Simulation summary

Within hybrid DFT (HSE06), a (001)-oriented slab of Fe5Ni6Ge (roughly 10 angstroms thick, using the ordered phase's crystallographic axes, outermost iron atoms replaced by manganese) is found to have an electron work function of 4.25 eV. Within DFT (LDA), Ni3Te2Se4 (space group C2/m) is found to have a calculated energy band gap of 0.00 eV. The (11-20) surface of ZrTiAs2 (space group R3m) (3.7 Å film) was studied in DFT (r2SCAN), where its electronic DOS in a window of about ±0.2 eV centered on the Fermi energy equals 0.666 states/eV per atom. the (0 1 0) Mg2Pt3Al surface (space group Cmmm, orthorhombic) (12.3 Å thick film) was studied in hybrid DFT (HSE06), where its electron work function equals 4.53 eV. Within hybrid DFT (HSE06), niobium on the tantalum site in Hf2TaMoSi2 (space group Pmc2_1, orthorhombic) (substituted fraction x = 1/4) is found to have an electronic DOS in a window of about ±0.4 eV centered on the Fermi energy of 0.210 states/eV per atom. Within r2SCAN+rVV10, iron on the ruthenium site (next to 2 Al, 2 Rh, 4 Ru and 6 Ti) in Ti2Ru3RhAl2 (space group Pmm2, orthorhombic) (substituted fraction x = 1/12) is found to have an electronic DOS in a window of about ±0.4 eV centered on the Fermi energy of 0.347 states/eV per atom. Within BEEF-vdW, Ga2PSb (space group Pmc2_1, orthorhombic) is found to have a V/N of 25.4 A^3/atom. V3S4 (space group C2/m, monoclinic) was studied in MS-PBEl, where its electronic DOS in a window of about ±0.4 eV centered on the Fermi energy equals 0.353 states/eV per atom, its spin polarisation in the vicinity of the Fermi level equals 30.83 % and its highest spin magnetic moment among all atomic sites equals 1.934 μB. Within r2SCAN+SOC, platinum on the gold site in BaAu3Ga2 (space group P6/mmm, hexagonal) (substituted fraction x = 1/18) is found to have an electronic DOS in a window of about ±0.4 eV centered on the Fermi energy of 0.409 states/eV per atom. Pb3Hg3SeS5 (space group Cm) was studied in DFT (r2SCAN), where its E_f equals -0.35 eV atom⁻¹. Within HSE12, the neutral vanadium vacancy in VSbO5 (space group C2/c, monoclinic) (supercell of 28 atoms) is found to have a calculated width of the largest electronic gap close to EF of 3.651 eV, a calculated HOMO-LUMO gap of 3.651 eV, a total spin magnetic moment of the cell of 3 μB and a highest spin magnetic moment among all atomic sites of 0.857 μB. Within DFT-PBEsol, tantalum on the zirconium site in ZrTiIr2Co2Zn2 (space group P-4m2, tetragonal) (substituted fraction x = 1/4) is found to have a substitution energy of 0.31 eV.